First-principles data

Task: estimate the r²SCAN+rVV10 shifted to the HSE06 gap result for C12H7BrCl2O3S (P-1).
Answer: onset of direct absorption at 1 per μm 4.47 eV, calculated onset above band gap 0.16 eV, onset of direct absorption at 10 per μm 4.68 eV, direct absorption at 589 nm 0.00 per μm and efficiency of an ideal solar cell 0.5 μm thick by direct absorption 0.0 %

Q: What does DFT (r2SCAN) give for CuAl2Se4 (I-42m)?
A: The quadrupole coupling size (Al) is 0.821 MHz, the highest NQR line (Al) is 0.246 MHz, the field gradient Vzz (Se) is -7.79 ×10²¹ V/m² and the field gradient's asymmetry (Se) is 0.42.

Task: estimate the DFT (r2SCAN) result for BaGeRuO5 (C2/c).
Answer: field gradient Vzz (Ba) 14.0 ×10²¹ V/m², field gradient's asymmetry (Ba) 0.63, quadrupole coupling size (Ba) 79.9 MHz, highest NQR line (Ba) 42.5 MHz, field gradient Vzz (Ge) 1.37 ×10²¹ V/m² and field gradient's asymmetry (Ge) 0.06

Q: What does DFT (r2SCAN) give for CuAgAu2 (I4/mmm)?
A: The states at the Fermi level is 0.26 per eV per atom.

Q: What does DFT (r2SCAN) give for Ag4InGa4 (P42/nmc)?
A: The states at the Fermi level per eV per atom of its element (Ag 4d) is 0.049, the states at the Fermi level per eV per atom of its element (In 5s) is 0.092, the states at the Fermi level per eV per atom of its element (In 5p) is 0.30, the states at the Fermi level per eV per atom of its element (Ga 4s) is 0.080 and the states at the Fermi level per eV per atom of its element (Ga 4p) is 0.30.

Task: estimate the r²SCAN+rVV10 result for Tl2PdCl4 (P4/mmm).
Answer: hole mass (in the ab plane) 0.70 m_e and hole mass (along c) 0.46 m_e

Q: What does DFT (r2SCAN) give for Tl4LaNp3O12 (Im-3m)?
A: The electron density of states mass is 4.6 m_e, the effective density of conduction states at 300 K is 2.4e+20 per cm³, the distance to the next conduction band of its spin is 0.00 eV, the hole mass is 9.7 m_e, the hole density of states mass is 6.8 m_e and the effective density of valence states at 300 K is 4.4e+20 per cm³.

Q: What does DFT (r2SCAN) give for FeAsSe (P21)?
A: The electron density of states mass is 4.8 m_e, the effective density of conduction states at 300 K is 2.6e+20 per cm³, the distance to the next conduction band is 0.00 eV, the hole mass is 3.3 m_e, the hole density of states mass is 4.1 m_e and the effective density of valence states at 300 K is 2.1e+20 per cm³.